monoclinic PdAu₃In₂ (C2/m), (001) slab, film thickness 8.9 Å by HSE12s => computed energy gap 0.00 eV
IrB, (100) surface slab, roughly 8 Å in thickness, outermost Ir sites occupied by Pt by PBEsol => computed energy gap 0.00 eV